Computed values

| Compound | Symmetry | Case | Theory | Remark | Surface energy [J/m^2] | observed |
|---|---|---|---|---|---|---|
| Ga2NP(11-20) surface | P3m1 | 7.0 Å thick layer | r2SCAN+D4 | - | 0.58 | - |
| cubic ZrN(110) surface | - | 9.7 Å thick layer | PBEsol | - | 2.85 | - |
| ordered PtGe0.5Si0.5(010) surface | P2_1/m | 5.5 Å thick layer | PET-OMat-S (machine-learned potential) | - | 1.16 | - |
| AgInTe2(11-20) surface | R3m | 7.0 Å thick layer | PBE | - | 0.20 | - |
| Y2Ni2BiSb(11-20) surface | R3m | 4.5 Å thick layer | PET-OMat-S (machine-learned potential) | - | 1.04 | - |
| ordered In0.8Ga0.2As(11-20) surface | R3m | 6.4 Å thick layer | WC | doubtful: it includes the strain energy of another functional's geometry | 0.59 | - |
| FeCo4(110) surface | I4/mmm | 3.5 Å thick layer | SevenNet-0 (machine-learned potential) | - | 2.01 | - |
| CoNiSi4(11-20) surface | R-3m | 7.5 Å thick layer | SevenNet-l3i5 (machine-learned potential) | - | 1.42 | - |
| hcp Ag(10-10) surface | P6_3/mmc | 7.4 Å thick layer | revPBE | doubtful: it includes the strain energy of another functional's geometry | 0.62 | Ag (Fm-3m): mean surface energy 1.14 J/m² (crystal-vapour) |
| alpha-Al2O3(0001) surface | - | 4.3 Å thick layer | r2SCAN | doubtful: it includes the strain energy of another functional's geometry | 2.00 | Al2O3 (R-3c): mean surface energy 1 J/m² (from equilibrium with liquid nickel, sessile drop) |
| CrTe(001) surface | Fm-3m | 14.3 Å thick layer | PBE | - | 0.33 | - |
| Ti2IrCo2Al | Amm2 | (010) surface, 3.8 Å film | PBEsol | - | 2.17 | - |
| Ge2BiSbTe5(010) surface | Cm | 9.1 Å thick layer | PBEsol | - | 0.27 | - |
| Ga2PAs | P3m1 | (11-20) surface, 7.8 Å film | PBE+D4 | doubtful: it includes the strain energy of another functional's geometry | 0.84 | - |
| t-HfO2(100) surface | - | 7.2 Å thick layer | rVV10 | doubtful: it includes the strain energy of another functional's geometry | 1.42 | - |
| NiAl7(11-20) surface | P-6m2 | 7.1 Å thick layer | PET-OMat-S (machine-learned potential) | - | 0.92 | - |